{"formula": "Ta2VIr3Ge3", "sg": "Imm2", "xc": "Meep, on r2SCAN with the gap of HSE06", "wire-grid extinction ratio at 365 nm [dB]": 56.7, "wire-grid transmittance at 365 nm [%]": 58}
{"formula": "CrMn₄Cu₂Al₅Si₆", "sg": "P4mm", "xc": "Meep, on r2SCAN", "wire-grid extinction ratio at 365 nm [dB]": 51.0, "wire-grid transmittance at 365 nm [%]": 60}
{"formula": "TiCuAl₂", "sg": "P4/mmm", "xc": "Meep, on r2SCAN", "wire-grid extinction ratio at 365 nm [dB]": 26.7, "wire-grid transmittance at 365 nm [%]": 66}
{"formula": "HfIr3H", "sg": "Pm-3m", "xc": "Meep, on r2SCAN", "wire-grid extinction ratio at 365 nm [dB]": 49.5, "wire-grid transmittance at 365 nm [%]": 57}
{"formula": "Ba₉Pb₁₆Zr₆Ti₂O₂₅Se₂S₁₄", "sg": "Fmm2", "xc": "Meep, on r2SCAN with the gap of HSE06", "wire-grid extinction ratio at 365 nm [dB]": 42.9, "wire-grid transmittance at 365 nm [%]": 62}
{"formula": "rhodium orthovanadate (RhVO₄)", "sg": "P4₃", "case": "gap: HSE06, wavelength: 365, period: 100, width: 30, height: 150", "xc": "Meep, on r2SCAN with the gap of HSE06", "wire-grid extinction ratio at 365 nm [dB]": 29.4, "wire-grid transmittance at 365 nm [%]": 65}
{"formula": "Hf₃Ta₂Si₃B", "sg": "P6₃/mcm", "xc": "Meep, on r2SCAN", "wire-grid extinction ratio at 365 nm [dB]": 31.7, "wire-grid transmittance at 365 nm [%]": 65}
{"formula": "Hf3W2Si3B", "sg": "P63/mcm", "xc": "Meep, on r2SCAN", "wire-grid extinction ratio at 365 nm [dB]": 32.4, "wire-grid transmittance at 365 nm [%]": 65}
{"formula": "Hf4Ni4GaGe2Sb", "sg": "I-42m", "xc": "Meep, on r2SCAN with the gap of HSE06", "wire-grid extinction ratio at 365 nm [dB]": 55.2, "wire-grid transmittance at 365 nm [%]": 56}
{"formula": "NdCuO₃", "sg": "R-3c", "xc": "Meep, on r2SCAN+U with the gap of HSE06", "wire-grid extinction ratio at 365 nm [dB]": 21.8, "wire-grid transmittance at 365 nm [%]": 64}
{"formula": "Li₅Ag₄Sb₃", "sg": "I-4m2", "xc": "Meep, on r2SCAN", "wire-grid extinction ratio at 365 nm [dB]": 44.6, "wire-grid transmittance at 365 nm [%]": 62}
{"formula": "Ni₃GaO₇", "sg": "P-1", "case": "gap: HSE06, wavelength: 365, period: 100, width: 30, height: 150", "xc": "Meep, on r2SCAN with the gap of HSE06", "wire-grid extinction ratio at 365 nm [dB]": 16.8, "wire-grid transmittance at 365 nm [%]": 73}